Simulation summary

According to PET-MAD-S 1.6 (machine-learned potential), MgIn2Po4 (I-42m) has a volume of 38.4 Å³/atom. At the r2SCAN level, Ga_{Si} in PtHfSi (Pnma, orthorhombic) (1 in 8) shows a substitution energy of 0.68 eV.